formula & space group & system & functional & result \\
\hline
Mn$_4$FeAl$_5$ & P4/mmm & neutral vacancy on the Al sublattice (VAl) (site 1 of 3), supercell of 40 atoms & BEEF-vdW & electronic DOS in a window of about ±0.4 eV centered on the Fermi energy 0.815 states/eV per atom; spin polarisation near the Fermi level -39.07 %; maximum spin magnetic moment on a single atom 2.518 Bohr magnetons \\
Rb$_2$NaHgF$_6$ & I4/m & - & vdW-DF3-opt1 & electronic DOS in a window of about ±0.4 eV centered on the Fermi energy 0.504 states/eV per atom \\